Computed values

| formula | symmetry | functional | remark | result |
|---|---|---|---|---|
| Al2 Ga1 N4 Sc1 | P3m1, no. 156 | PET-OMat-S (machine-learned potential) | - | stiffness matrix element C44 67.86 GPa; ν (Hill average) 0.283; longitudinal acoustic velocity (polycrystalline average) 8.404 km s⁻¹; transverse sound velocity v<sub>t</sub> of the polycrystalline aggregate 4.623 km s⁻¹; Debye characteristic temperature from elastic data 672.2 K |
| Zr4CN | I-4m2 | PET-OMAD-S (machine-learned potential) | - | stiffness matrix element C44 83.56 GPa; ν (Hill average) 0.263; longitudinal acoustic velocity (polycrystalline average) 6.405 km s⁻¹; transverse sound velocity v<sub>t</sub> of the polycrystalline aggregate 3.632 km s⁻¹; Debye characteristic temperature from elastic data 471.9 K |
| ordered Mg<sub>0.75</sub>Zn<sub>0.25</sub>Se | P-43m, no. 215 | PBEsol | - | stiffness matrix element C44 24.59 GPa; ν (Hill average) 0.349; longitudinal acoustic velocity (polycrystalline average) 4.452 km s⁻¹; transverse sound velocity v<sub>t</sub> of the polycrystalline aggregate 2.145 km s⁻¹; Debye characteristic temperature from elastic data 244.9 K |
| Sc3Pd2Au | P4/mmm | MACE-MPA-0 (machine-learned potential) | - | stiffness matrix element C44 40.12 GPa; ν (Hill average) 0.337; longitudinal acoustic velocity (polycrystalline average) 4.114 km s⁻¹; transverse sound velocity v<sub>t</sub> of the polycrystalline aggregate 2.038 km s⁻¹; Debye characteristic temperature from elastic data 256.5 K |
| Pb7 Sn1 Te8 | P4/mmm, no. 123 | PET-OMat-S (machine-learned potential) | - | stiffness matrix element C44 9.64 GPa; ν (Hill average) 0.290; longitudinal acoustic velocity (polycrystalline average) 2.823 km s⁻¹; transverse sound velocity v<sub>t</sub> of the polycrystalline aggregate 1.535 km s⁻¹; Debye characteristic temperature from elastic data 155.6 K |
| Nb3AlCN | P-3m1 | PET-OMAD-S (machine-learned potential) | - | stiffness matrix element C44 140.5 GPa; ν (Hill average) 0.269; longitudinal acoustic velocity (polycrystalline average) 6.887 km s⁻¹; transverse sound velocity v<sub>t</sub> of the polycrystalline aggregate 3.871 km s⁻¹; Debye characteristic temperature from elastic data 544.8 K |
| Hg1 In2 Se2 | R-3m, no. 166 | PET-OMAD-S (machine-learned potential) | doubtful: it relaxed to a cell whose proportions differ from the given one's by over 8% | stiffness matrix element C44 5.41 GPa; ν (Hill average) 0.256; longitudinal acoustic velocity (polycrystalline average) 2.092 km s⁻¹; transverse sound velocity v<sub>t</sub> of the polycrystalline aggregate 1.198 km s⁻¹; Debye characteristic temperature from elastic data 127.3 K |
| Fe1 La2 Na1 O6 | R-3, no. 148 | MACE-MPA-0 (machine-learned potential) | - | stiffness matrix element C44 27.12 GPa; ν (Hill average) 0.371; longitudinal acoustic velocity (polycrystalline average) 4.602 km s⁻¹; transverse sound velocity v<sub>t</sub> of the polycrystalline aggregate 2.085 km s⁻¹; Debye characteristic temperature from elastic data 298.2 K |
| Ge1 Pt1 Sn1 | F-43m, no. 216 | LDA | - | stiffness matrix element C44 13.69 GPa; ν (Hill average) 0.433; longitudinal acoustic velocity (polycrystalline average) 3.696 km s⁻¹; transverse sound velocity v<sub>t</sub> of the polycrystalline aggregate 1.273 km s⁻¹; Debye characteristic temperature from elastic data 159.3 K |
| As1 Cu1 Na5 Sb1 | R3m, no. 160 | PET-MAD-S 1.6 (machine-learned potential) | - | stiffness matrix element C44 4.33 GPa; ν (Hill average) 0.326 |
| Al1 Rh1 Zn2 | I-4m2, no. 119 | PET-OMat-S (machine-learned potential) | - | stiffness matrix element C44 71.19 GPa; ν (Hill average) 0.342 |
| Au1 Cu1 Zr2 | P4/mmm, no. 123 | PET-OMat-S (machine-learned potential) | doubtful: it relaxed to a cell whose proportions differ from the given one's by over 8% | stiffness matrix element C44 41.64 GPa; ν (Hill average) 0.427 |
| Ni1 Ta2 Ti1 | P4mm, no. 99 | PBEsol | - | stiffness matrix element C44 66.33 GPa; ħω_p (directional average) 3.267 eV; in-plane Drude plasma frequency 3.497 eV; ω<sub>p</sub> ∥ c 2.751 eV; orientation-averaged ρλ product 14.61 10⁻¹⁶ Ω m²; basal-plane ρλ 12.60 10⁻¹⁶ Ω m² |
| As2 In4 P1 Sb1 | I-4, no. 82 | PBEsol | - | stiffness matrix element C44 33.80 GPa; ν (Hill average) 0.296; Vickers hardness H<sub>V</sub> from an empirical formula 3.865 GPa; longitudinal acoustic velocity (polycrystalline average) 4.021 km s⁻¹; transverse sound velocity v<sub>t</sub> of the polycrystalline aggregate 2.166 km s⁻¹; Debye characteristic temperature from elastic data 234.4 K |
| Al1 C1 Hf2 | R-3m, no. 166 | PET-OMat-S (machine-learned potential) | - | stiffness matrix element C44 75.12 GPa; ν (Hill average) 0.233; longitudinal acoustic velocity (polycrystalline average) 5.003 km s⁻¹; transverse sound velocity v<sub>t</sub> of the polycrystalline aggregate 2.951 km s⁻¹; Debye characteristic temperature from elastic data 380.9 K |
| Be1 Hg3 S4 | I-42m, no. 121 | PET-OMat-S (machine-learned potential) | - | stiffness matrix element C44 33.19 GPa; ν (Hill average) 0.318; longitudinal acoustic velocity (polycrystalline average) 3.683 km s⁻¹; transverse sound velocity v<sub>t</sub> of the polycrystalline aggregate 1.902 km s⁻¹; Debye characteristic temperature from elastic data 222.8 K |
| AgCu2I4 | P-42m | PET-MAD-S 1.6 (machine-learned potential) | - | stiffness matrix element C44 9.89 GPa; ν (Hill average) 0.337; longitudinal acoustic velocity (polycrystalline average) 2.463 km s⁻¹; transverse sound velocity v<sub>t</sub> of the polycrystalline aggregate 1.220 km s⁻¹; Debye characteristic temperature from elastic data 128.0 K |
| Hg7 Mg1 S1 Se7 | P3m1, no. 156 | PBEsol | - | stiffness matrix element C44 11.80 GPa; ν (Hill average) 0.375; longitudinal acoustic velocity (polycrystalline average) 3.065 km s⁻¹; transverse sound velocity v<sub>t</sub> of the polycrystalline aggregate 1.369 km s⁻¹; Debye characteristic temperature from elastic data 151.3 K |
| Ba2 Sr1 Zn1 | P4mm, no. 99 | PET-OMAD-S (machine-learned potential) | - | stiffness matrix element C44 10.19 GPa; ν (Hill average) 0.184; longitudinal acoustic velocity (polycrystalline average) 2.506 km s⁻¹; transverse sound velocity v<sub>t</sub> of the polycrystalline aggregate 1.559 km s⁻¹; Debye characteristic temperature from elastic data 146.6 K |
| Hf1 Ir1 Rh1 Sn1 | I-4m2, no. 119 | PET-OMAD-S (machine-learned potential) | - | stiffness matrix element C44 87.74 GPa; ν (Hill average) 0.319; longitudinal acoustic velocity (polycrystalline average) 4.562 km s⁻¹; transverse sound velocity v<sub>t</sub> of the polycrystalline aggregate 2.353 km s⁻¹; Debye characteristic temperature from elastic data 307.9 K |
| Ca2 H1 Sb1 | P4/nmm, no. 129 | PET-MAD-S 1.6 (machine-learned potential) | - | stiffness matrix element C44 23.71 GPa; ν (Hill average) 0.201; longitudinal acoustic velocity (polycrystalline average) 4.770 km s⁻¹; transverse sound velocity v<sub>t</sub> of the polycrystalline aggregate 2.917 km s⁻¹; Debye characteristic temperature from elastic data 338.1 K |
| Ca1 Hf2 Pt3 | P4/mmm, no. 123 | MACE-MPA-0 (machine-learned potential) | - | stiffness matrix element C44 33.81 GPa; ν (Hill average) 0.333; longitudinal acoustic velocity (polycrystalline average) 3.479 km s⁻¹; transverse sound velocity v<sub>t</sub> of the polycrystalline aggregate 1.740 km s⁻¹; Debye characteristic temperature from elastic data 214.2 K |
| B2 Ga1 In3 P6 | P3m1, no. 156 | PET-OMat-S+D3(BJ) (machine-learned potential) | - | stiffness matrix element C44 29.89 GPa; ν (Hill average) 0.318; Vickers hardness H<sub>V</sub> from an empirical formula 5.341 GPa; longitudinal acoustic velocity (polycrystalline average) 5.485 km s⁻¹; transverse sound velocity v<sub>t</sub> of the polycrystalline aggregate 2.835 km s⁻¹; Debye characteristic temperature from elastic data 350.8 K |
| Cu3 Li1 Te4 Ti1 | P-43m, no. 215 | PBEsol | - | stiffness matrix element C44 14.15 GPa; ν (Hill average) 0.346; longitudinal acoustic velocity (polycrystalline average) 3.343 km s⁻¹; transverse sound velocity v<sub>t</sub> of the polycrystalline aggregate 1.620 km s⁻¹; Debye characteristic temperature from elastic data 187.7 K |